| Crystal | Space group | Functional | Remark | Result |
|---|---|---|---|---|
| LiFeP₂O₇ (lithium iron(III) diphosphate) | P2₁, monoclinic | r2SCAN+U and HSE06 | signs depend on the cell's orientation | piezoelectric polarisation per unit strain, e34 0.21 C/m²; piezoelectric polarisation per unit strain, e36 -0.07 C/m² |
| Mo₂LaSrO₈ | I-4, tetragonal | r2SCAN+U and HSE06 | signs depend on the cell's orientation | piezoelectric polarisation per unit strain, e14 -0.23 C/m²; piezoelectric polarisation per unit strain, e15 -0.04 C/m²; piezoelectric polarisation per unit strain, e31 -0.13 C/m²; piezoelectric polarisation per unit strain, e36 0.30 C/m² |
| Ca5(BO3)3F | Cm | r²SCAN | signs depend on the cell's orientation | piezoelectric polarisation per unit strain, e11 0.30 C/m²; piezoelectric polarisation per unit strain, e12 0.30 C/m²; piezoelectric polarisation per unit strain, e13 0.03 C/m²; piezoelectric polarisation per unit strain, e15 0.33 C/m²; piezoelectric polarisation per unit strain, e24 0.20 C/m²; piezoelectric polarisation per unit strain, e26 0.34 C/m² |
| SnSrLi₂S₄ | I-42m, tetragonal | r²SCAN | signs depend on the cell's orientation | piezoelectric polarisation per unit strain, e14 -0.20 C/m²; piezoelectric polarisation per unit strain, e36 -0.62 C/m² |
| AgAlTeSe | Cc | r2SCAN+rVV10 and r2SCAN | signs depend on the cell's orientation | piezoelectric polarisation per unit strain, e31 -0.04 C/m²; piezoelectric polarisation per unit strain, e32 0.05 C/m²; piezoelectric polarisation per unit strain, e33 0.00 C/m²; piezoelectric polarisation per unit strain, e35 0.03 C/m² |
| ordered Mg₀.₅Zn₀.₅S | P-4m2, tetragonal | r²SCAN | signs depend on the cell's orientation | piezoelectric polarisation per unit strain, e15 -0.25 C/m²; piezoelectric polarisation per unit strain, e31 -0.20 C/m² |
| Zn₃CaO₄ | Cm, monoclinic | r²SCAN | signs depend on the cell's orientation | piezoelectric polarisation per unit strain, e31 -0.78 C/m²; piezoelectric polarisation per unit strain, e32 0.25 C/m²; piezoelectric polarisation per unit strain, e33 0.22 C/m²; piezoelectric polarisation per unit strain, e35 0.01 C/m² |
| K₃SbSe₄ (potassium tetraselenoantimonate) | R3c, rhombohedral | r2SCAN+rVV10 and r2SCAN | signs depend on the cell's orientation | piezoelectric polarisation per unit strain, e15 -0.22 C/m²; piezoelectric polarisation per unit strain, e22 -0.25 C/m²; piezoelectric polarisation per unit strain, e31 -0.27 C/m²; piezoelectric polarisation per unit strain, e33 0.43 C/m² |
| NbCo₂Sr₃O₉ | C2, monoclinic | r2SCAN+U and HSE06 | signs depend on the cell's orientation | piezoelectric polarisation per unit strain, e34 2.56 C/m²; piezoelectric polarisation per unit strain, e36 2.61 C/m² |
| junitoite (CaZn₂Si₂O₇·H₂O) | - | r²SCAN | signs depend on the cell's orientation | piezoelectric polarisation per unit strain, e15 0.50 C/m²; piezoelectric polarisation per unit strain, e24 0.03 C/m²; piezoelectric polarisation per unit strain, e31 0.04 C/m²; piezoelectric polarisation per unit strain, e32 -0.40 C/m²; piezoelectric polarisation per unit strain, e33 -0.25 C/m² |
| C3H9Cl3GaOP | Cc | r2SCAN+rVV10 and r2SCAN | signs depend on the cell's orientation | piezoelectric polarisation per unit strain, e31 -0.02 C/m²; piezoelectric polarisation per unit strain, e32 -0.05 C/m²; piezoelectric polarisation per unit strain, e33 -0.18 C/m²; piezoelectric polarisation per unit strain, e35 0.07 C/m² |
| In₂ZnTeS₃ | P1, triclinic | r2SCAN+rVV10 and r2SCAN | signs depend on the cell's orientation | piezoelectric polarisation per unit strain, e11 -0.07 C/m²; piezoelectric polarisation per unit strain, e12 -0.05 C/m²; piezoelectric polarisation per unit strain, e13 -0.04 C/m²; piezoelectric polarisation per unit strain, e14 0.17 C/m²; piezoelectric polarisation per unit strain, e15 -0.03 C/m²; piezoelectric polarisation per unit strain, e16 -0.01 C/m² |
| AlCd₂AgO₄ | I-42m, tetragonal | r²SCAN | signs depend on the cell's orientation | piezoelectric polarisation per unit strain, e14 -0.75 C/m²; piezoelectric polarisation per unit strain, e36 -0.65 C/m² |
| LiAlSe₂ (lithium aluminum diselenide) | Pna2₁, orthorhombic | r²SCAN | signs depend on the cell's orientation | piezoelectric polarisation per unit strain, e15 -0.11 C/m²; piezoelectric polarisation per unit strain, e24 -0.07 C/m²; piezoelectric polarisation per unit strain, e31 -0.11 C/m²; piezoelectric polarisation per unit strain, e32 -0.14 C/m²; piezoelectric polarisation per unit strain, e33 0.23 C/m² |
| Ga₂MnMgO₆ | R3, rhombohedral | r2SCAN+U and HSE06 | signs depend on the cell's orientation | piezoelectric polarisation per unit strain, e11 -0.46 C/m²; piezoelectric polarisation per unit strain, e14 0.11 C/m²; piezoelectric polarisation per unit strain, e15 -0.22 C/m²; piezoelectric polarisation per unit strain, e22 -0.08 C/m²; piezoelectric polarisation per unit strain, e31 -0.32 C/m²; piezoelectric polarisation per unit strain, e33 -0.03 C/m² |
| PdF₄ (palladium(IV) fluoride) | Fdd2, orthorhombic | r²SCAN | signs depend on the cell's orientation | piezoelectric polarisation per unit strain, e15 -0.12 C/m²; piezoelectric polarisation per unit strain, e24 -0.12 C/m²; piezoelectric polarisation per unit strain, e31 -0.28 C/m²; piezoelectric polarisation per unit strain, e32 -0.28 C/m²; piezoelectric polarisation per unit strain, e33 -0.29 C/m² |
| InYSe₂ | R3m, rhombohedral | r2SCAN+rVV10 and r2SCAN | signs depend on the cell's orientation | piezoelectric polarisation per unit strain, e15 0.24 C/m²; piezoelectric polarisation per unit strain, e22 -0.25 C/m²; piezoelectric polarisation per unit strain, e31 0.69 C/m²; piezoelectric polarisation per unit strain, e33 0.51 C/m² |
| YScO₄ | Cm, monoclinic | r²SCAN | signs depend on the cell's orientation | piezoelectric polarisation per unit strain, e11 0.54 C/m²; piezoelectric polarisation per unit strain, e12 -0.39 C/m²; piezoelectric polarisation per unit strain, e13 0.10 C/m²; piezoelectric polarisation per unit strain, e15 0.20 C/m²; piezoelectric polarisation per unit strain, e24 -0.12 C/m²; piezoelectric polarisation per unit strain, e26 -0.33 C/m² |
| Cu₃TaTe₄ (copper tantalum telluride) | P-43m, cubic | r2SCAN+rVV10 and r2SCAN | signs depend on the cell's orientation | piezoelectric polarisation per unit strain, e14 -0.09 C/m² |
| Zn₂OS | I-42d, tetragonal | r²SCAN | signs depend on the cell's orientation | piezoelectric polarisation per unit strain, e14 -0.43 C/m²; piezoelectric polarisation per unit strain, e36 -0.41 C/m² |
| GaCd₂AgSe₂S₂ | Cm, monoclinic | r2SCAN+rVV10 and r2SCAN | signs depend on the cell's orientation | piezoelectric polarisation per unit strain, e31 -0.25 C/m²; piezoelectric polarisation per unit strain, e32 -0.14 C/m²; piezoelectric polarisation per unit strain, e33 0.26 C/m²; piezoelectric polarisation per unit strain, e35 -0.07 C/m² |
| VCu₂AgSe₄ | P-42m, tetragonal | r²SCAN | signs depend on the cell's orientation | piezoelectric polarisation per unit strain, e14 -0.10 C/m²; piezoelectric polarisation per unit strain, e36 -0.13 C/m² |
| Mg3ZnSe4 | P-43m | r2SCAN+rVV10 and r2SCAN | signs depend on the cell's orientation | piezoelectric polarisation per unit strain, e14 0.21 C/m² |
| Ga₄GeS₇ | Pc, monoclinic | r²SCAN | signs depend on the cell's orientation | piezoelectric polarisation per unit strain, e31 0.19 C/m²; piezoelectric polarisation per unit strain, e32 0.12 C/m²; piezoelectric polarisation per unit strain, e33 0.17 C/m²; piezoelectric polarisation per unit strain, e35 0.07 C/m² |